Calculated properties

β-Ga<sub>2</sub>O<sub>3</sub> (space group C2/m) doped with 1.6×10²¹ cm⁻³ Re (4.17% substitution on the Ga sublattice), charge-neutral periodic doping, site bonded to 6 oxygen atoms, cell fixed to the undoped r2SCAN lattice, dopant site symmetry m, no spin-orbit interaction by HSE06 on r2SCAN geometries (remark: not checked against measurements) -> electron–dopant scattering potential (rms matrix element × cell volume) for states 0.67 Å⁻¹ apart and 1.21 eV from the band edge 58 eV Å³
tetragonal SnO<sub>2</sub> (P42/mnm) doped with 5.7×10²⁰ cm⁻³ S (1.04% of the O sites), q = 0 dopants in a periodic supercell, undoped-host r2SCAN lattice parameters, site symmetry C<sub>s</sub>, scalar-relativistic by LAK on r2SCAN geometries (remark: not checked against measurements; another form is close in energy, and other methods may prefer it) -> electron–dopant scattering potential (rms matrix element × cell volume) for states 0.57 Å⁻¹ apart and 1.07 eV from the band edge 26 eV Å³
cubic SrTiO3 (Pm-3m) with Ce on 6.25% of the Sr sites (1.0×10²¹ cm⁻³), periodic array of neutral dopants, at the undoped r2SCAN lattice, no spin-orbit coupling by r²SCAN (remark: not checked against measurements; forms that distort the whole host were lower) -> electron–dopant scattering potential (rms matrix element × cell volume) for states 0.80 Å⁻¹ apart and 0.09 eV from the band edge 11 eV Å³
MgZnO<sub>2</sub>:Ga (space group Pmc2₁) with Ga substituting 12.5% of Mg, [Ga_Mg] = 2.6×10²¹ cm⁻³, ordered alloy phase, periodic dopants in the neutral charge state, undoped r2SCAN lattice vectors, spin-orbit effects omitted by LAK on r2SCAN geometries (remark: not checked against measurements) -> electron–dopant scattering potential (rms matrix element × cell volume) for states 0.96 Å⁻¹ apart and 1.88 eV from the band edge 54 eV Å³
Zn<sub>2</sub>SnO<sub>4</sub> (P<sub>4122</sub>) doped with 1.5×10^21 cm^-3 Hf on Zn sites (6.25% substitution), neutral impurity under periodic boundary conditions, site surrounded by 6 O, site-symmetry group 2, cell held at the undoped r2SCAN lattice, without spin-orbit coupling by HSE06 on r2SCAN geometries (remark: not checked against measurements; another form is close in energy, and other methods may prefer it) -> electron–dopant scattering potential (rms matrix element × cell volume) for states 0.81 Å⁻¹ apart and 1.69 eV from the band edge 36 eV Å³
BAs (F-43m) with a substitutional tellurium concentration of 2.3×10²¹ cm⁻³ (6.25% of the arsenic sublattice), neutral dopants in a periodic supercell, undoped r2SCAN lattice parameters, without SOC by HSE06 on r2SCAN geometries (remark: not checked against measurements) -> electron–dopant scattering potential (rms matrix element × cell volume) for states 1.31 Å⁻¹ apart and 0.22 eV from the band edge 10 eV Å³
tetragonal SnO<sub>2</sub> (P42/mnm) doped with 5.7×10²⁰ cm⁻³ As (2.08% of the Sn sites), neutral dopants in a periodic supercell, undoped r2SCAN lattice parameters, without SOC by r²SCAN (remark: not checked against measurements) -> electron–dopant scattering potential (rms matrix element × cell volume) for states 0.57 Å⁻¹ apart and 1.07 eV from the band edge 220 eV Å³
InGaZnO4 (R3m) with B on 11.1% of the Zn sites (1.4×10²¹ cm⁻³), crystal with Ga and Zn in separate layers, periodic array of neutral dopants, at the undoped r2SCAN lattice, site symmetry m, no spin-orbit coupling by TASK on r2SCAN geometries (remark: not checked against measurements; another form is close in energy, and other methods may prefer it) -> electron–dopant scattering potential (rms matrix element × cell volume) for states 0.73 Å⁻¹ apart and 1.51 eV from the band edge 14 eV Å³
InP (F-43m) with a substitutional antimony concentration of 1.2×10²¹ cm⁻³ (6.25% of the phosphorus sublattice), without spin-orbit coupling, r2SCAN+rVV10 cell size and shape kept as before doping, periodically spaced neutral dopants by LAK on r2SCAN geometries (remark: not checked against measurements) -> electron–dopant scattering potential (rms matrix element × cell volume) for states 1.07 Å⁻¹ apart and 0.81 eV from the band edge 45 eV Å³
Zn<sub>2</sub>SnO<sub>4</sub> (P<sub>4122</sub>) doped with 1.5×10^21 cm^-3 Sb on Zn sites (6.25% substitution), neutral impurity under periodic boundary conditions, site surrounded by 4 O, site-symmetry group 2, cell held at the undoped r2SCAN lattice, without spin-orbit coupling by r²SCAN (remark: not checked against measurements) -> electron–dopant scattering potential (rms matrix element × cell volume) for states 0.81 Å⁻¹ apart and 1.69 eV from the band edge 150 eV Å³
InGaZnO<sub>4</sub>:La (R3m, 11.1% substitution on the Ga site, [La] = 1.4×10²¹ cm⁻³), ordered uncharged dopants in a crystal with separate gallium and zinc layers, r2SCAN-optimized lattice of the undoped material, spin-orbit effects ignored by LAK on r2SCAN geometries (remark: not checked against measurements) -> electron–dopant scattering potential (rms matrix element × cell volume) for states 0.73 Å⁻¹ apart and 1.51 eV from the band edge 54 eV Å³
BAs (F-43m) at a substitutional Si doping level of 5.7×10²⁰ cm⁻³ (B-site dopant fraction x = 1.56%), neutral dopants in a periodic supercell, undoped r2SCAN lattice parameters, without SOC by r²SCAN (remark: not checked against measurements) -> electron–dopant scattering potential (rms matrix element × cell volume) for states 0.66 Å⁻¹ apart and 0.01 eV from the band edge 24 eV Å³